DFT results

ωB97M-V//r2SCAN+rVV10 gives tetrakis(dimethylamido)hafnium adsorbed on a full inhibitor layer of dichlorodimethylsilane (bound by SiMe2Cl2 + H* → SiC2H6Cl* + HCl; 2.8 per nm²) on amorphous SiO2 with 4.1×10¹⁴ OH/cm² (slab cell with a surface area of 1.45 nm²) (remark: not checked against measurements; one patch of a glass that a learned potential made; the slab has a lower form) a molecular adsorption energy (negative if bound) of -0.76 eV.